ωB97M-V//ωB97X-D3(BJ) (ωB97X-V for some structures) predicts that the gas-phase ligand exchange WHCl4 + SiH4 → WH2Cl3 + SiH3Cl has an Eckart transmission coefficient for the highest-energy transition state at 100 °C of 1, an Eckart transmission coefficient for the highest-energy transition state at 200 °C of 1, an Eckart transmission coefficient for the highest-energy transition state at 300 °C of 1 and an Eckart transmission coefficient for the highest-energy transition state at 400 °C of 1.